DFT results

r²SCAN+rVV10 predicts that monoclinic C$_{5}$H$_{6}$BrNO$_{4}$S in P2$_{1}$/c, #14 has an electric field gradient V$_{zz}$ at N of -3.00 ×10²¹ V/m², a N quadrupolar asymmetry parameter η$_{Q}$ of 0.07, a size of the N NMR quadrupolar coupling C$_{Q}$ of 1.48 MHz, a frequency of the uppermost N NQR line of 1.14 MHz, an electric field gradient V$_{zz}$ at S of -1.35 ×10²¹ V/m² and a S quadrupolar asymmetry parameter η$_{Q}$ of 0.37.
r²SCAN gives rhombohedral K$_{2}$Pd(IO$_{3}$)$_{6}$ in R$\bar{3}$, #148 a NN I–O separation of 1.81 angstrom, a NN Pd–O separation of 2.00 angstrom and a NN K–O separation of 2.77 angstrom.
r²SCAN gives MgMoPt2 in P4/mmm a mean atomic volume of 15.3 Å^3/atom.
r²SCAN gives Ti3Fe8Si in R3m a net magnetic moment μ of 1.25 μB/atom.
HSE06 predicts that tetragonal NaGdMo$_{2}$O$_{8}$ (sodium gadolinium molybdenum oxide) in I$\bar{4}$, #82 has a computed direct band gap of 4.73 eV.
r²SCAN predicts that orthorhombic Zn$_{2}$SiO$_{4}$ (zinc silicate) in Pnma, #62 has an effective mass of electrons of 0.35 m₀.
r²SCAN gives tetragonal Hf$_{2}$Pt$_{9}$Sb (hafnium platinum antimonide) in P4/mmm, #123 an absorptive part of the interband relative permittivity at 0.5 eV of 17, an absorptive part of the interband relative permittivity at 0.75 eV of 19, an absorptive part of the interband relative permittivity at 1 eV of 20, an absorptive part of the interband relative permittivity at 1.25 eV of 31, an absorptive part of the interband relative permittivity at 1.5 eV of 29 and an absorptive part of the interband relative permittivity at 2 eV of 30.
r²SCAN+rVV10 predicts that triclinic C$_{9}$H$_{12}$N$_{2}$O$_{3}$S in P$\bar{1}$, #2 has a NN O–S separation of 1.52 angstrom.
r²SCAN+rVV10 predicts that TaK2RbTe4 in No. 121 has a size of the K NMR quadrupolar coupling C$_{Q}$ of 3.11 MHz, a frequency of the uppermost K NQR line of 1.56 MHz, an electric field gradient V$_{zz}$ at Ta of 0.65 ×10²¹ V/m², a Ta quadrupolar asymmetry parameter η$_{Q}$ of 0.00, a size of the Ta NMR quadrupolar coupling C$_{Q}$ of 49.8 MHz and a frequency of the uppermost Ta NQR line of 10.7 MHz.
r²SCAN+rVV10 predicts that orthorhombic AgPoBr$_{4}$ in Cccm, #66 has a DOS at the Fermi level of 0.16 per eV per atom.
r²SCAN predicts that tetragonal intermetallic TiAg$_{4}$Zn$_{5}$ in P4/mmm, #123 has a reflectance at a wavelength of 450 nm of 60 %, a reflectance at a wavelength of 550 nm of 65 %, a reflectance at a wavelength of 633 nm of 64 % and a reflectance at a wavelength of 650 nm of 64 %.
r²SCAN predicts that Pd8CuAs2 in Cm has a palladium 4d density of states at the Fermi energy per eV per palladium atom of 0.34, a copper 3d density of states at the Fermi energy per eV per copper atom of 0.25, an arsenic 4s density of states at the Fermi energy per eV per arsenic atom of 0.089 and an arsenic 4p density of states at the Fermi energy per eV per arsenic atom of 0.42.
r²SCAN gives orthorhombic Lu$_{2}$CoB$_{6}$ (lutetium cobalt boride) in Pbam, #55 a DOS at the Fermi level of 0.21 per eV per atom.
r²SCAN predicts that rhombohedral intermetallic Pd$_{2}$CuAu in R3m, #160 has a reflectance at a wavelength of 450 nm of 59 %, a reflectance at a wavelength of 550 nm of 64 %, a reflectance at a wavelength of 633 nm of 66 % and a reflectance at a wavelength of 650 nm of 67 %.
r²SCAN predicts that La6CoNiAg2 in R-3 has a L* value of 79, a CIELAB a* of 0.00, a CIELAB b* of 8 and a C* (CIELAB color) of 8.
r²SCAN predicts that monoclinic KCuScS$_{3}$ (potassium copper scandium sulfide) in P2$_{1}$/m, #11 has an electric field gradient V$_{zz}$ at K of -1.25 ×10²¹ V/m², a K quadrupolar asymmetry parameter η$_{Q}$ of 0.36, a size of the K NMR quadrupolar coupling C$_{Q}$ of 1.83 MHz, a frequency of the uppermost K NQR line of 0.934 MHz, an electric field gradient V$_{zz}$ at Cu of -6.33 ×10²¹ V/m² and a Cu quadrupolar asymmetry parameter η$_{Q}$ of 0.69.
r²SCAN+rVV10 gives hexagonal HgSe (mercury selenide) in P6$_{3}$/m, #176 a L* value of 57, a CIELAB a* of 0.00, a CIELAB b* of -2 and a C* (CIELAB color) of 2.
r²SCAN+rVV10 predicts that orthorhombic C$_{8}$H$_{20}$Cl$_{3}$NPd in Immm, #71 has a N 2p PDOS per atom integrated over occupied states of 2.8, a mean energy of the filled nitrogen 2p states measured from the valence band edge of -6.47 eV, a H 1s PDOS per atom integrated over occupied states of 0.7, a mean energy of the filled hydrogen 1s states measured from the valence band edge of -4.99 eV, a Pd 4d PDOS per atom integrated over occupied states of 8.8 and a mean energy of the filled palladium 4d states measured from the valence band edge of -1.53 eV.
r²SCAN gives orthorhombic intermetallic MgGa$_{3}$Al$_{2}$ in Cmmm, #65 an absorptive part of the interband relative permittivity at 0.5 eV of 150, an absorptive part of the interband relative permittivity at 0.75 eV of 72, an absorptive part of the interband relative permittivity at 1 eV of 61, an absorptive part of the interband relative permittivity at 1.25 eV of 51, an absorptive part of the interband relative permittivity at 1.5 eV of 37 and an absorptive part of the interband relative permittivity at 2 eV of 29.
r²SCAN+rVV10 gives monoclinic Ir(HF$_{2}$)F$_{4}$ in C2/m, #12 a Néel temperature of 11 K, a T$_{MF}$ of 17 K, a Weiss temperature of -19 K, an energy span of the magnon dispersion of 4.7 meV, a largest spin-wave velocity of 3.1 km s⁻¹ and a min. magnon speed of 1.2 km s⁻¹.
r²SCAN+U shifted to the HSE06 gap predicts that cubic La$_{2}$NiMnO$_{6}$ (lanthanum nickel manganite) in Fm$\bar{3}$m, #225 has a long-wavelength index of refraction of 2.43, a high-frequency dielectric constant ε$_{∞}$ of 5.93, a real part of the complex refractive index at 589 nm of 2.59, a threshold energy for direct absorption of 1 per micrometer of 3.39 eV, a computed absorption onset relative to the band gap of 0.93 eV and a threshold energy for direct absorption of 10 per micrometer of 3.39 eV.
r²SCAN gives monoclinic Na$_{2}$PbPuS$_{4}$ (sodium lead plutonium sulfide) in P2/m, #10 a Bader partial charge averaged over Na sites of 0.87 e, a Bader partial charge averaged over Pb sites of 1.06 e, a Bader partial charge averaged over Pu sites of 1.96 e and a Bader partial charge averaged over S sites of -1.19 e.
r²SCAN predicts that orthorhombic intermetallic Co$_{2}$Pt in Immm, #71 has a ρ × λ (worst axis) of 7.79 ×10⁻¹⁶ Ω m² and a current spin polarisation P of 39 %.
r²SCAN + spin-orbit coupling predicts that cubic VFeCoGe (vanadium iron cobalt germanide) in F$\bar{4}$3m, #216 has a V orbital magnetic moment (spin quantization axis along a) of -0.007 μ_B, a Fe orbital magnetic moment (spin quantization axis along a) of 0.003 μ_B and a Co orbital magnetic moment (spin quantization axis along a) of 0.028 μ_B.